Simulation summary

We ran DFT-PBE on GeC7 (P-43m) (+0.5% biaxial strain in the (001) plane) and found that its density is 4.456 g/cm³, its mean distance to the nearest neighbour is 1.659 Å, its shortest distance from Ge to its first shell of neighbours is 1.829 Å, its longest distance from Ge to its first shell of neighbours is 1.829 Å and its strain normal to the (001) plane is -0.212 %.